- ordered Hf0.5Zr0.5O2 in Pc, V_{O}–V_{O} center, two O sites: 2 Hf + 2 Zr at d̄ = 2.19 Å, and 2 Hf + 2 Zr at d̄ = 2.19 Å, M = 1 μB (q = +1), 0 μB (q = 0), metastable at q = +1: HSE06 (remark: the host also self-traps holes; such energies were too low in their lab check) vertical emission energy for radiative hole capture at charge state 0 3.12 eV, vertical excitation energy from the VBM to the defect level, initial charge state +1 4.68 eV
- alpha-quartz O2Si in P3221, V_{Si}–H_{i} center, total magnetization (μB): 1 for q = -2, 0 for q = -3, metastable minimum for q = -3: DD-r2SCAN (remark: one charge is never the lowest (negative U); an unsure charge correction; such values missed their lab check) vertical photoluminescence energy for electron capture at charge -2 0.33 eV, vertical electron photoionization energy of the defect in charge state -3 5.00 eV, vertical emission energy for radiative hole capture at charge state -3 5.58 eV, vertical excitation energy from the VBM to the defect level, initial charge state -2 10.25 eV
- monoclinic HfO2, Nb_{Hf}–Si_{Hf} center, total magnetic moment 1 μB for q = +2 and 0 μB for q = +1: DD-r2SCAN (remark: the same atoms are lower as another defect; such values missed their lab check) vertical photoluminescence energy for electron capture at charge +2 4.14 eV
- β-N4Si3 in P63/m, V_{N}–H_{i} center, at the N site with 3 Si neighbors (average distance 1.74 Å), spin moment 1 μB in the -1 charge state and 0 μB in the -2 charge state, with the -2 charge state in a metastable structure: HISS (remark: one charge is never the lowest (negative U); such values missed their lab check) vertical photoluminescence energy for electron capture at charge -1 0.79 eV, vertical electron photoionization energy of the defect in charge state -2 3.17 eV, vertical emission energy for radiative hole capture at charge state -2 3.45 eV, vertical excitation energy from the VBM to the defect level, initial charge state -1 5.83 eV